First-principles data

## triclinic C28H14Cl2N4 (P-1, No. 2)
rVV10 results
remark: doubtful: the gap is so narrow that the bands may be crossed or inverted
theoretical direct band gap: 0.107 eV

## Sr2TeI2 (R-3m)
SCAN+rVV10 results
electron effective mass: 0.62 mₑ

## tetragonal Mo4Pt5Pd (P4/mmm, No. 123)
MS1 results
remark: doubtful: it includes the strain energy of another functional's geometry
E_f: -0.3 eV/atom

## tetragonal calcium stannate (P4/mbm, No. 127)
HSE results
theoretical energy band gap: 3.8 eV
observed: CaSnO3 (perovskite, Pnma): optical gap 4.44 eV

## Ca2LuRuO6 (C2/m)
vdW-DF-C09 results
largest local magnetic moment (spin contribution): 1.713 μ_B

## chalcopyrite AuInS2
PET-OMat-S (machine-learned potential) results
remark: without LO-TO splitting
highest phonon wavenumber at q = 0 (without LO–TO splitting): 290 cm-1

## B5PAs4 (R3m)
GGA-PBEsol results
E_f: -0.1 eV/atom

## tetragonal Sr4Sc2C (I41/amd, No. 141)
TASK results
DOS within ~0.4 eV of EF: 1.594 states/eV per atom